Within r2SCAN meta-GGA, Si2N2O (No. 36) (sinoite structure, axes c < b < a, shear on (001) along [110], other stresses relaxed) is found to have a bond distance r_Si–N (bond with the largest elongation, shear strain 31.5%) of 1.795 Å.